compound; symmetry; case; method; mean transverse strain [%]
SnGeSi; P3m1; -1.2% uniaxial strain along [0001]; r²SCAN; 0.234
Na4LiF5; R-3m; +1% uniaxial strain along [0001]; PBEsol; -0.260
ordered Ta0.5Nb0.5C; R-3m; under uniaxial strain of +0.75% in the [0001] direction; PBEsol; -0.203
In2GaPAs2; P3m1; under uniaxial strain of +3% in the [0001] direction; PBEsol; -0.637